Computed values

Ge2MnTe4, 2D sheet by rev-vdW-DF2 => formation energy -0.06 eV atom⁻¹
HfTiSe4 in C2/m by DFT-LDA (remark: doubtful: it includes the strain energy of another functional's geometry) => formation energy -1.27 eV atom⁻¹
Sc4Al3N7 in R-3m, R-3m order with 43% unlike pairs by r²SCAN => formation energy -1.82 eV atom⁻¹
perovskite YCrO3 by GGA-PBE (remark: not the ground state) => formation energy -2.79 eV atom⁻¹